Simulation summary

crystal; space group; case; functional; result
RuTa2; C2/m; uniaxially strained by +2.4% along [100]; HSE06; calculated band-gap energy 0.00 eV
Mg3Al2Se6; R3; -; HSE06; E_f -1.21 eV/atom
MgSe4TeZn4; Imm2; -2.4% biaxial strain parallel to (001); GGA-PBEsol; average electron effective mass 0.11 m_e
OSe3Te; P1; uniaxially strained by +1.5% along [010]; GGA-PBEsol; mean atomic volume 24.2 Å^3/atom